Computed values

formula & space group & theory & μ₀H_K within GGA-PBE [T] & hardness parameter κ calculated with PBE & theoretical limit of the maximum energy product (BH)_max in PBE [kJ/m³] & μ_0M (PBE) [T] \\
\hline
Mn5Rh7Te2 & R-3m & PBE & 2.3 & 0.93 & 351 & 1.33 \\